{"compound": "amorphous indium-zinc oxide (5:1 In:Zn)", "system": "O atom (neighbours In at 1.99 Å (which has 4 O), In at 2.15 Å (5 O), In at 2.21 Å (5 O); 1.94 Å from the defect) at an O vacancy (charge +2; the missing O was bonded to 3 In; nearest metals In at 1.9 Å, In at 2.0 Å, In at 2.2 Å, In at 3.7 Å and In at 3.9 Å), 1 eV broadening, energy scale calibrated to ZnO's measured peak", "method": "LAK with a full core hole on r²SCAN geometries", "remark": "such values missed their lab check; a learned potential made the glass", "O K-edge absorption onset at a cross section of 0.25 Mb [eV]": 530.46, "center of gravity of the O K-edge absorption from 528 to 548 eV [eV]": 537.90, "O K-edge XANES peak energy (peak 1 of 3) [eV]": 532.1, "position of the 2nd of 3 oxygen K-edge absorption peaks [eV]": 535.7, "O K-edge XAS peak energy E_peak (3rd of 3) [eV]": 540.3}
{"compound": "low-density a-InGaZnO4 (ρ = 5.24 g/cm³)", "system": "O atom (of a hydroxyl; neighbours In at 2.13 Å (which has 5 O), In at 2.19 Å (6 O); H at 0.987 Å; 0.99 Å from the defect) at interstitial H (charge +1; as a hydroxyl; nearest metals In at 2.6 Å, In at 2.6 Å, In at 2.9 Å, Ga at 3.1 Å and In at 3.1 Å), 1 eV broadening, energy scale calibrated to ZnO's measured peak", "method": "LAK with a full core hole on r²SCAN geometries", "remark": "such values missed their lab check; a learned potential made the glass", "O K-edge absorption onset at a cross section of 0.25 Mb [eV]": 532.83, "center of gravity of the O K-edge absorption from 528 to 548 eV [eV]": 539.17, "O K-edge XANES peak energy (peak 1 of 2) [eV]": 535.7, "position of the 2nd of 2 oxygen K-edge absorption peaks [eV]": 538.6}
{"compound": "amorphous Ga-Zn oxide (Ga:Zn = 1:2)", "system": "O atom (neighbours Ga at 1.86 Å (which has 4 O), Zn at 1.95 Å (4 O), Zn at 1.97 Å (4 O), Zn at 2.20 Å (4 O)), defect-free, quenched sample 2, 1 eV broadening, energy scale calibrated to ZnO's measured peak", "method": "LAK with a full core hole on r²SCAN geometries", "remark": "such values missed their lab check; a learned potential made the glass", "O K-edge absorption onset at a cross section of 0.25 Mb [eV]": 532.35, "center of gravity of the O K-edge absorption from 528 to 548 eV [eV]": 538.91, "O K-edge XANES peak energy (peak 1 of 3) [eV]": 534.2, "position of the 2nd of 3 oxygen K-edge absorption peaks [eV]": 536.4, "O K-edge XAS peak energy E_peak (3rd of 3) [eV]": 544.5}
{"compound": "a-InGaZnO (In:Ga:Zn = 1:2:1)", "system": "O atom (neighbours Ga at 1.84 Å (which has 4 O), Ga at 1.90 Å (5 O), In at 2.39 Å (5 O)), defect-free, quenched sample 6, 1 eV broadening, energy scale calibrated to ZnO's measured peak", "method": "r²SCAN with half a core hole", "remark": "such values missed their lab check; a learned potential made the glass", "O K-edge absorption onset at a cross section of 0.25 Mb [eV]": 531.65, "center of gravity of the O K-edge absorption from 528 to 548 eV [eV]": 538.62, "O K-edge XANES peak energy (peak 1 of 2) [eV]": 535.6, "position of the 2nd of 2 oxygen K-edge absorption peaks [eV]": 543.3}
{"compound": "a-InGaZnO (In:Ga:Zn = 2:1:3)", "system": "O atom (neighbours Zn at 2.02 Å (which has 5 O), Ga at 2.07 Å (5 O), In at 2.15 Å (5 O), In at 2.25 Å (6 O)), defect-free, quenched sample 2, 1 eV broadening, energy scale calibrated to ZnO's measured peak", "method": "r²SCAN with half a core hole", "remark": "such values missed their lab check; a learned potential made the glass", "O K-edge absorption onset at a cross section of 0.25 Mb [eV]": 531.60, "center of gravity of the O K-edge absorption from 528 to 548 eV [eV]": 538.53, "O K-edge XANES peak energy (peak 1 of 3) [eV]": 535.1, "position of the 2nd of 3 oxygen K-edge absorption peaks [eV]": 537.7, "O K-edge XAS peak energy E_peak (3rd of 3) [eV]": 541.1}
{"compound": "amorphous indium-zinc oxide (2:1 In:Zn)", "system": "O atom (neighbours Zn at 1.98 Å (which has 4 O), Zn at 2.00 Å (4 O), Zn at 2.16 Å (4 O), In at 2.20 Å (5 O); 1.61 Å from the defect) at an O vacancy (charge +2; the missing O was bonded to 1 In and 3 Zn; nearest metals Zn at 1.8 Å, Zn at 2.0 Å, In at 2.7 Å, Zn at 2.7 Å and In at 3.3 Å), 1 eV broadening, energy scale calibrated to ZnO's measured peak", "method": "LAK with a full core hole on r²SCAN geometries", "remark": "such values missed their lab check; a learned potential made the glass", "O K-edge absorption onset at a cross section of 0.25 Mb [eV]": 531.73, "center of gravity of the O K-edge absorption from 528 to 548 eV [eV]": 538.01, "O K-edge XANES peak energy (peak 1 of 2) [eV]": 533.8, "position of the 2nd of 2 oxygen K-edge absorption peaks [eV]": 537.2}
{"compound": "amorphous Ga-Zn oxide (Ga:Zn = 2:1)", "system": "O atom (neighbours Ga at 1.87 Å (which has 4 O), Ga at 1.89 Å (4 O), Ga at 1.92 Å (5 O)), defect-free, quenched sample 6, 1 eV broadening, energy scale calibrated to ZnO's measured peak", "method": "r²SCAN with half a core hole", "remark": "such values missed their lab check; a learned potential made the glass", "O K-edge absorption onset at a cross section of 0.25 Mb [eV]": 532.98, "center of gravity of the O K-edge absorption from 528 to 548 eV [eV]": 539.17, "O K-edge XANES peak energy (peak 1 of 3) [eV]": 536.6, "position of the 2nd of 3 oxygen K-edge absorption peaks [eV]": 539.5, "O K-edge XAS peak energy E_peak (3rd of 3) [eV]": 547.1}
{"compound": "amorphous In-Ga-Zn oxide (In:Ga:Zn = 2:3:1)", "system": "O atom (of a hydroxyl; neighbours Ga at 1.88 Å (which has 4 O), In at 2.22 Å (5 O); H at 0.978 Å; 0.98 Å from the defect) at interstitial H (charge +1; as a hydroxyl; nearest metals Ga at 2.3 Å, Zn at 2.5 Å, In at 2.6 Å, Ga at 3.0 Å and In at 3.2 Å), 1 eV broadening, energy scale calibrated to ZnO's measured peak", "method": "LAK with a full core hole on r²SCAN geometries", "remark": "such values missed their lab check; a learned potential made the glass", "O K-edge absorption onset at a cross section of 0.25 Mb [eV]": 533.79, "center of gravity of the O K-edge absorption from 528 to 548 eV [eV]": 539.13, "O K-edge XANES peak energy (peak 1 of 2) [eV]": 536.6, "position of the 2nd of 2 oxygen K-edge absorption peaks [eV]": 546.2}
{"compound": "a-InGaZnO (In:Ga:Zn = 3:2:1)", "system": "O atom (neighbours In at 2.16 Å (which has 6 O), In at 2.16 Å (5 O), In at 2.18 Å (5 O), In at 2.24 Å (6 O)), defect-free, quenched sample 7, 1 eV broadening, energy scale calibrated to ZnO's measured peak", "method": "r²SCAN with a full core hole", "remark": "such values missed their lab check; a learned potential made the glass", "O K-edge absorption onset at a cross section of 0.25 Mb [eV]": 531.91, "center of gravity of the O K-edge absorption from 528 to 548 eV [eV]": 537.89, "O K-edge XANES peak energy (peak 1 of 2) [eV]": 533.5, "position of the 2nd of 2 oxygen K-edge absorption peaks [eV]": 537.4}
{"compound": "amorphous Ga-Zn oxide (Ga:Zn = 1:1)", "system": "O atom (of a hydroxyl; neighbours Zn at 2.05 Å (which has 4 O), Zn at 2.05 Å (4 O), Ga at 2.19 Å (5 O); H at 0.977 Å; 0.98 Å from the defect) at interstitial H (charge +1; as a hydroxyl; nearest metals Zn at 2.4 Å, Zn at 2.4 Å, Zn at 2.5 Å, Ga at 2.6 Å and Ga at 2.7 Å), 1 eV broadening, energy scale calibrated to ZnO's measured peak", "method": "r²SCAN with a full core hole", "remark": "such values missed their lab check; a learned potential made the glass; includes a lasting rearrangement of the glass", "O K-edge absorption onset at a cross section of 0.25 Mb [eV]": 533.99, "center of gravity of the O K-edge absorption from 528 to 548 eV [eV]": 539.14, "X-ray energy at which the O K-edge absorption has its only peak [eV]": 537.2}
{"compound": "a-InGaZnO (In:Ga:Zn = 2:1:2)", "system": "O atom (neighbours Ga at 1.82 Å (which has 4 O), Ga at 1.87 Å (4 O), Zn at 2.01 Å (5 O)), defect-free, quenched sample 5, 1 eV broadening, energy scale calibrated to ZnO's measured peak", "method": "r²SCAN with a full core hole", "remark": "such values missed their lab check; a learned potential made the glass", "O K-edge absorption onset at a cross section of 0.25 Mb [eV]": 532.65, "center of gravity of the O K-edge absorption from 528 to 548 eV [eV]": 538.69, "O K-edge XANES peak energy (peak 1 of 3) [eV]": 535.2, "position of the 2nd of 3 oxygen K-edge absorption peaks [eV]": 542.9, "O K-edge XAS peak energy E_peak (3rd of 3) [eV]": 544.7}
{"compound": "amorphous indium-gallium oxide (1:1 In:Ga)", "system": "O atom (neighbours In at 2.07 Å (which has 6 O), In at 2.08 Å (6 O), In at 2.11 Å (6 O)), defect-free, quenched sample 7, 1 eV broadening, energy scale calibrated to ZnO's measured peak", "method": "r²SCAN with half a core hole", "remark": "such values missed their lab check; a learned potential made the glass", "O K-edge absorption onset at a cross section of 0.25 Mb [eV]": 531.20, "center of gravity of the O K-edge absorption from 528 to 548 eV [eV]": 538.54, "O K-edge XANES peak energy (peak 1 of 3) [eV]": 533.0, "position of the 2nd of 3 oxygen K-edge absorption peaks [eV]": 538.3, "O K-edge XAS peak energy E_peak (3rd of 3) [eV]": 542.8}
{"compound": "amorphous indium-zinc oxide (1:5 In:Zn)", "system": "mean spectrum of 8 random O atoms, defect-free, quenched sample 2, 1 eV broadening, energy scale calibrated to ZnO's measured peak", "method": "r²SCAN with half a core hole", "remark": "such values missed their lab check; a learned potential made the glass", "O K-edge absorption onset at a cross section of 0.25 Mb [eV]": 531.54, "center of gravity of the O K-edge absorption from 528 to 548 eV [eV]": 538.75, "O K-edge XANES peak energy (peak 1 of 2) [eV]": 534.4, "position of the 2nd of 2 oxygen K-edge absorption peaks [eV]": 537.0}
{"compound": "amorphous indium-gallium oxide (1:2 In:Ga)", "system": "O atom (neighbours Ga at 1.89 Å (which has 5 O), In at 2.11 Å (5 O), In at 2.14 Å (5 O), In at 2.36 Å (6 O)), defect-free, quenched sample 4, 1 eV broadening, energy scale calibrated to ZnO's measured peak", "method": "LAK with a full core hole on r²SCAN geometries", "remark": "such values missed their lab check; a learned potential made the glass", "O K-edge absorption onset at a cross section of 0.25 Mb [eV]": 531.79, "center of gravity of the O K-edge absorption from 528 to 548 eV [eV]": 538.78, "O K-edge XANES peak energy (peak 1 of 3) [eV]": 533.3, "position of the 2nd of 3 oxygen K-edge absorption peaks [eV]": 540.7, "O K-edge XAS peak energy E_peak (3rd of 3) [eV]": 545.1}
{"compound": "Ga2O3 (amorphous)", "system": "O atom (neighbours Ga at 1.90 Å (which has 4 O), Ga at 1.90 Å (4 O), Ga at 1.98 Å (5 O)), defect-free, quenched sample 8, 1 eV broadening, energy scale calibrated to ZnO's measured peak", "method": "r²SCAN with half a core hole", "remark": "such values missed their lab check; a learned potential made the glass", "O K-edge absorption onset at a cross section of 0.25 Mb [eV]": 533.05, "center of gravity of the O K-edge absorption from 528 to 548 eV [eV]": 539.36, "O K-edge XANES peak energy (peak 1 of 3) [eV]": 535.8, "position of the 2nd of 3 oxygen K-edge absorption peaks [eV]": 539.3, "O K-edge XAS peak energy E_peak (3rd of 3) [eV]": 546.6}
{"compound": "amorphous indium-gallium oxide (1:5 In:Ga)", "system": "O atom (of a hydroxyl; neighbours Ga at 1.87 Å (which has 5 O), In at 2.19 Å (6 O); H at 1.040 Å; 1.04 Å from the defect) at interstitial H (charge +1; as a hydroxyl; nearest metals Ga at 2.3 Å, Ga at 2.5 Å, In at 2.5 Å, Ga at 2.6 Å and Ga at 3.0 Å), 1 eV broadening, energy scale calibrated to ZnO's measured peak", "method": "r²SCAN with half a core hole", "remark": "such values missed their lab check; a learned potential made the glass", "O K-edge absorption onset at a cross section of 0.25 Mb [eV]": 533.27, "center of gravity of the O K-edge absorption from 528 to 548 eV [eV]": 540.43, "O K-edge XANES peak energy (peak 1 of 4) [eV]": 535.1, "position of the 2nd of 4 oxygen K-edge absorption peaks [eV]": 538.6, "O K-edge XAS peak energy E_peak (3rd of 4) [eV]": 541.8, "oxygen K-edge absorption peak energy (4th of 4 peaks) [eV]": 545.2}
{"compound": "a-InGaZnO (In:Ga:Zn = 1:3:2)", "system": "O atom (of a hydroxyl; neighbours In at 2.09 Å (which has 5 O), In at 2.16 Å (6 O); H at 0.986 Å; 0.99 Å from the defect) at interstitial H (charge +1; as a hydroxyl; nearest metals Ga at 2.4 Å, In at 2.5 Å, In at 2.5 Å, Zn at 2.7 Å and Ga at 2.9 Å), 1 eV broadening, energy scale calibrated to ZnO's measured peak", "method": "r²SCAN with a full core hole", "remark": "such values missed their lab check; a learned potential made the glass", "O K-edge absorption onset at a cross section of 0.25 Mb [eV]": 532.75, "center of gravity of the O K-edge absorption from 528 to 548 eV [eV]": 539.34, "O K-edge XANES peak energy (peak 1 of 4) [eV]": 533.9, "position of the 2nd of 4 oxygen K-edge absorption peaks [eV]": 537.8, "O K-edge XAS peak energy E_peak (3rd of 4) [eV]": 539.7, "oxygen K-edge absorption peak energy (4th of 4 peaks) [eV]": 545.4}
{"compound": "amorphous In-Ga-Zn oxide (In:Ga:Zn = 2:1:1)", "system": "O atom (neighbours Ga at 1.92 Å (which has 5 O), Ga at 1.98 Å (5 O), Zn at 2.04 Å (4 O), In at 2.29 Å (6 O)), defect-free, quenched sample 8, 1 eV broadening, energy scale calibrated to ZnO's measured peak", "method": "r²SCAN with a full core hole", "remark": "such values missed their lab check; a learned potential made the glass", "O K-edge absorption onset at a cross section of 0.25 Mb [eV]": 532.31, "center of gravity of the O K-edge absorption from 528 to 548 eV [eV]": 538.89, "O K-edge XANES peak energy (peak 1 of 4) [eV]": 534.0, "position of the 2nd of 4 oxygen K-edge absorption peaks [eV]": 538.3, "O K-edge XAS peak energy E_peak (3rd of 4) [eV]": 539.7, "oxygen K-edge absorption peak energy (4th of 4 peaks) [eV]": 542.4}
{"compound": "amorphous indium-gallium oxide (2:1 In:Ga)", "system": "O atom (of those within 4 Å) whose 1s level changes most at an O vacancy (charge 0)", "method": "r²SCAN with a full core hole", "remark": "such values missed their lab check; a learned potential made the glass; some sites may ionize in a larger cell; some sites aren't minima in HSE06; some sites include a lasting rearrangement of the glass", "⟨E_onset⟩ of O K-edge XAS over the 8 sites bound to 3 In and 1 Ga (σ = 0.25 Mb, 1 eV smearing, energy scale set by the measured ZnO peak) [eV]": 531.55, "site-averaged O K-edge XANES onset energy (3 sites with 4 In nearest neighbors, 0.25 Mb cross-section criterion, 1 eV broadening, energy scale aligned with the measured ZnO peak) [eV]": 531.19, "⟨E_onset⟩ of O K-edge XAS over the 5 sites bound to 1 In and 2 Ga (σ = 0.25 Mb, 1 eV smearing, energy scale set by the measured ZnO peak) [eV]": 532.13, "E_centroid (O K-edge XAS, 528–548 eV, 1 eV broadening, calibrated to expt. ZnO peak, avg. of 29 sites) [eV]": 538.43, "min E_centroid across 29 sites for O K-edge XAS (528–548 eV, 1 eV broadening, calibrated on the measured ZnO peak) [eV]": 537.68, "center of gravity of the O K-edge absorption spectrum between 528 and 548 eV (broadened by 1 eV, calibrated against the measured peak of ZnO, highest of 29 sites) [eV]": 538.86}
{"compound": "a-InGaZnO (In:Ga:Zn = 1:4:1)", "system": "O atom (neighbours Ga at 1.84 Å (which has 4 O), Ga at 1.88 Å (4 O), In at 2.15 Å (6 O)), defect-free, quenched sample 8, 1 eV broadening, energy scale calibrated to ZnO's measured peak", "method": "r²SCAN with a full core hole", "remark": "such values missed their lab check; a learned potential made the glass", "O K-edge absorption onset at a cross section of 0.25 Mb [eV]": 532.38, "center of gravity of the O K-edge absorption from 528 to 548 eV [eV]": 538.54, "O K-edge XANES peak energy (peak 1 of 2) [eV]": 534.3, "position of the 2nd of 2 oxygen K-edge absorption peaks [eV]": 537.9}
{"compound": "amorphous indium-zinc oxide (1:2 In:Zn)", "system": "O atom (neighbours Zn at 1.86 Å (which has 3 O), Zn at 1.90 Å (4 O), Zn at 1.94 Å (4 O); 3.28 Å from the defect) at an O vacancy (charge 0; the missing O was bonded to 1 In and 3 Zn; nearest metals In at 1.3 Å, Zn at 1.7 Å, Zn at 2.4 Å, Zn at 2.6 Å and Zn at 3.5 Å), 1 eV broadening, energy scale calibrated to ZnO's measured peak", "method": "r²SCAN with half a core hole", "remark": "such values missed their lab check; a learned potential made the glass", "O K-edge absorption onset at a cross section of 0.25 Mb [eV]": 530.80, "center of gravity of the O K-edge absorption from 528 to 548 eV [eV]": 538.57, "O K-edge XANES peak energy (peak 1 of 2) [eV]": 531.5, "position of the 2nd of 2 oxygen K-edge absorption peaks [eV]": 536.6}
{"compound": "a-InGaZnO (In:Ga:Zn = 10:1:1)", "system": "O atom (neighbours Ga at 1.84 Å (which has 4 O), In at 2.02 Å (6 O), In at 2.10 Å (6 O); 2.98 Å from the defect) at an O vacancy (charge 0; the missing O was bonded to 2 Ga and 1 Zn; nearest metals Ga at 1.5 Å, Ga at 1.7 Å, Zn at 2.1 Å, Ga at 3.2 Å and In at 3.5 Å), 1 eV broadening, energy scale calibrated to ZnO's measured peak", "method": "r²SCAN with half a core hole", "remark": "such values missed their lab check; a learned potential made the glass; it may ionize in a larger cell", "O K-edge absorption onset at a cross section of 0.25 Mb [eV]": 532.01, "center of gravity of the O K-edge absorption from 528 to 548 eV [eV]": 539.11, "O K-edge XANES peak energy (peak 1 of 3) [eV]": 533.5, "position of the 2nd of 3 oxygen K-edge absorption peaks [eV]": 538.2, "O K-edge XAS peak energy E_peak (3rd of 3) [eV]": 541.4}
{"compound": "a-InGaZnO (In:Ga:Zn = 1:3:6)", "system": "O atom (neighbours Zn at 1.84 Å (which has 4 O), Zn at 1.87 Å (5 O), Zn at 1.93 Å (5 O)), defect-free, quenched sample 8, 1 eV broadening, energy scale calibrated to ZnO's measured peak", "method": "r²SCAN with half a core hole", "remark": "such values missed their lab check; a learned potential made the glass", "O K-edge absorption onset at a cross section of 0.25 Mb [eV]": 531.62, "center of gravity of the O K-edge absorption from 528 to 548 eV [eV]": 538.93, "O K-edge XANES peak energy (peak 1 of 3) [eV]": 535.0, "position of the 2nd of 3 oxygen K-edge absorption peaks [eV]": 541.0, "O K-edge XAS peak energy E_peak (3rd of 3) [eV]": 543.5}
{"compound": "amorphous gallium-zinc oxide (5:1 Ga:Zn)", "system": "O atom (of a hydroxyl; neighbours Ga at 1.84 Å (which has 4 O), Zn at 2.08 Å (4 O); H at 0.981 Å; 0.98 Å from the defect) at interstitial H (charge +1; as a hydroxyl; nearest metals Ga at 2.4 Å, Zn at 2.5 Å, Ga at 3.0 Å, Ga at 3.1 Å and Ga at 3.2 Å), 1 eV broadening, energy scale calibrated to ZnO's measured peak", "method": "LAK with a full core hole on r²SCAN geometries", "remark": "such values missed their lab check; a learned potential made the glass", "O K-edge absorption onset at a cross section of 0.25 Mb [eV]": 533.97, "center of gravity of the O K-edge absorption from 528 to 548 eV [eV]": 539.10, "O K-edge XANES peak energy (peak 1 of 2) [eV]": 537.6, "position of the 2nd of 2 oxygen K-edge absorption peaks [eV]": 542.6}